The neutral O vacancy (next to 1 Ca and 3 In) in CaInO2Cl (C2/m, no. 12) (30-atom cell, chemical potentials of the pure elements) was studied in optB86b-vdW (remark: doubtful: it includes the strain energy of another functional's geometry), where its defect formation energy equals 4.1 eV.
The (11-20) surface of BaTa2O6 (P-31m) (5.3 Å film) was studied in GGA-PBEsol, where its ionization potential equals 6.4 eV.
A (100) slab of PbSe2 (lead diselenide) (I4/mcm, no. 140) (9.6 Å slab) was studied in HISS+SOC, where its theoretical smallest direct gap equals 0.688 eV.
LaOs2Ga2C (P4/mmm, no. 123) was studied in MS1, where its theoretical band gap equals 0.0 eV.
Within PBEsol+DMFT, a Co-on-Pd substitution (site 1 of 4) in MnPd9Ag2 (P4/mmm, no. 123) (substituted fraction x = 1/18) is found to have a largest lasting moment of a d shell in the paramagnet of 3.984 μB and a largest instantaneous moment of a d shell of 4.067 μB.
Within TM, low-temperature orthorhombic lanthanum copper oxide is found to have a theoretical band gap of 0.0 eV.
Bi2C3N6 (R-3c, no. 167) was studied in GGA-PBEsol, where its volume equals 18 Å³ per atom.
Within r²SCAN, MgCoO3 (R-3, no. 148) is found to have a lattice constant a of 4.882 Å, a lattice constant c of 13.52 Å, a density of 4.686 g/cm³, a mean distance to the nearest neighbour of 1.885 Å and a shortest distance between two atoms of 1.855 Å.
The (001) surface of Zr6Zn5In (Immm) (19.6 Å film) was studied in r²SCAN, where its density of states within about 0.2 eV of the Fermi level equals 0.737 states/eV per atom.
Within r²SCAN, a neutral Bi interstitial in FeBi2F8 (C2/m) (33-atom cell) is found to have a largest shift of a host atom of 2.020 Å.
The neutral Y vacancy (next to 2 Sn and 4 Te) in Y5SnTe4 (I4/m, no. 87) (30-atom cell, chemical potentials of the pure elements) was studied in r²SCAN, where its defect formation energy equals 1.6 eV.
YScTa2N4O2 (Cm, no. 8) was studied in r²SCAN, where its hole mass (harmonic mean over directions) equals 1.363 m_e.
A Pt-on-Ni substitution in Rh3Ni (Pm-3m, no. 221) (substituted fraction x = 1/8) was studied in HSE12s (remark: doubtful), where its net spin moment of the cell equals 40.94 μB.
Within r2SCAN+SOC, neutral antisite Ga on the Tl sublattice in LiTl2GaF6 (P-3m1, no. 164) (30-atom cell, chemical potentials of the pure elements) is found to have a defect formation energy of 0.8 eV.
A neutral Al vacancy (site 3 of 3) in Ga3Al3P4As2 (Pm) (24-atom cell, from the pure elements) was studied in GGA-PBEsol (remark: doubtful), where its defect formation energy equals 4.3 eV.
Within DFT-LDA, Ag substituting for Pt in B20 PtAl (P213) (1 in 16) is found to have a density of states within about 0.4 eV of the Fermi level of 0.131 states/eV per atom.
MgZnS2 (Pnma, no. 62) was studied in HISS, where its theoretical band gap equals 4.2 eV.
A (010) slab of CdZn3S3Te (Cm, no. 8) (5.9 Å slab) was studied in HSE, where its surface energy equals 0.2 J/m².
Within GGA-PBEsol, Na2TiTeO6 (R-3, no. 148) is found to have a volume of 11 Å³ per atom.
Within r²SCAN, the (110) surface of RhCoZnAl (F-43m) (4.1 Å film) is found to have a net moment of 0.4 μB per atom.
A neutral Ni interstitial in BaIrNiAs2 (I-4m2) (25-atom cell, from the pure elements) was studied in DFT-LDA (remark: doubtful: it includes the strain energy of another functional's geometry), where its defect formation energy equals 0.5 eV.
The neutral Al self-interstitial in Ga3Al4As6Sb (Imm2, no. 44) (28-atom cell, chemical potentials of the pure elements) was studied in vdW-DF-cx (remark: doubtful: it includes the strain energy of another functional's geometry), where its defect formation energy equals 2.8 eV.
Within PBEsol+DMFT, V3W4C2N5 (P3m1, no. 156) is found to have a largest lasting moment of a d shell in the paramagnet of 0.168 μB and a largest instantaneous moment of a d shell of 1.721 μB.
Within r²SCAN, Ga substituting for Zn (6-fold site) in Au6Zn8Sn (R-3) (1 in 16) (remark: doubtful: it includes the strain energy of another functional's geometry) is found to have a substitution energy of 0.1 eV.